DFT results

compound  space group  system  functional  N(E) within ~0.2 eV of EF [states/eV per atom]  spin polarisation near the Fermi level [%]  largest on-site spin moment [Bohr magnetons]
orthorhombic Ti3Ru2Al3  Pmm2, #25  +0.8% strain applied along the [100] axis  DFT (PBEsol)  0.843  -3.12  0.183